Calculated properties

Formula & Symmetry & System & Functional & Remark & Result \\
\hline
GeS (germanium monosulfide) & Cmcm & - & rVV10 & - & average DOS within approximately ±0.4 eV of the Fermi level 0.115 states/eV per atom \\
ordered Ta$_{2.5}$Nb$_{0.5}$Si$_{2}$ & P4/m & - & DFT (PBEsol) & - & average DOS within approximately ±0.4 eV of the Fermi level 0.543 states/eV per atom; Voigt–Reuss–Hill shear modulus 121.2 GPa; E$_{Hill}$ 307.3 GPa; largest normal-mode wavenumber at the simulation cell's Brillouin-zone center 473.2 cm⁻¹; alloy formation enthalpy from the P4/mbm parent compounds Nb$_{3}$Si$_{2}$ and Ta$_{3}$Si$_{2}$ 7.202 meV/atom; Poisson's ratio (Hill) 0.268 \\
Ni4AuIn & F-43m & neutral Ni-on-In antisite, 24-atom cell & AM05 & not the ground state; doubtful & average DOS within approximately ±0.4 eV of the Fermi level 1.266 states/eV per atom \\
ScZrSi & P-62m & neutral Zr-on-Si antisite (next to 6 Sc and 3 Zr), 27-atom cell & HSE06 hybrid DFT & - & average DOS within approximately ±0.4 eV of the Fermi level 0.683 states/eV per atom \\